DFT results

| Formula | Space group | Case | Functional | Result |
|---|---|---|---|---|
| In₃Al₂P₅(010) slab | Cm | film 8.1 angstroms in thickness | vdW-DF3-opt1 | electron affinity 4.18 eV |
| aluminum phosphide (AlP) | P4₂/mnm | (001) facet, film 11.7 angstroms in thickness | HISS | E_vac − E_VBM 6.38 eV |
| Pt₁₂GaPbAl₂ | I4/mmm | - | revTPSS | ΔH_f -0.50 eV/atom |
| Fe2Co3Ni2 | R3m | - | r2SCAN meta-GGA | V/N 11.0 Å³/atom |